crystal	system	theory	remark	result
SrTiO3-based perovskite alloy with 2 La on the Sr sublattice and 2 Sc on the Ti sublattice per 8 formula units	a single unstressed quasi-random cell	GGA-PBEsol	not checked against measurements	energy relative to 0.75 perovskite SrTiO3 + 0.25 perovskite LaScO3 52.1 meV per formula unit
non-crystalline InGaZnO4 formed by cooling at 3 kelvin per picosecond	Ga atom (bonded to 4 O; 2.40 Å from the defect) at interstitial H (charge -1; as a hydroxyl; nearest metals Ga at 2.4 Å, In at 2.4 Å, Zn at 2.4 Å, In at 2.7 Å and Ga at 3.4 Å)	r²SCAN	not checked against measurements; a learned potential made the glass; metals trap two of the electrons, and in HSE06 such forms are almost never as stable as charge +1; includes a lasting rearrangement of the glass; without the cell's charged background, about 0.2 eV higher per unit of positive charge; with the core hole its sign may differ	initial-state Ga 1s binding-energy shift (relative to its element's mean in the defect-free film) 0.16 eV; initial-state Ga 1s binding-energy shift (relative to the same atom without the defect) 0.10 eV